Computed values

Compound & Space group & System & Functional & Remark & Result \\
\hline
hafnium (Hf) & P6$_3$/mmc & interstitial Pd (Pd$_{i}$) diffusion & PBEsol on r²SCAN geometries & not checked against measurements & formation energy of the highest transition state for Pd migration, referenced to bulk Pd 1.80 eV \\
tantalum nitride (TaN) & P$\bar{6}$2m & interstitial Os (Os$_{i}$) diffusion & PBEsol on r²SCAN geometries & not checked against measurements; may not be converged with the cell's size & formation energy of the highest transition state for Os migration, referenced to bulk Os 11.28 eV \\
tantalum (Ta) & Im$\bar{3}$m & interstitial Pd (Pd$_{i}$) diffusion & optB86b-vdW on r²SCAN geometries & not checked against measurements & formation energy of the highest transition state for Pd migration, referenced to bulk Pd 3.68 eV \\
titanium diboride (TiB$_2$) & P6/mmm & interstitial In (In$_{i}$) diffusion & r²SCAN & not checked against measurements; may not be converged with the cell's size & formation energy of the highest transition state for In migration, referenced to bulk In 17.29 eV \\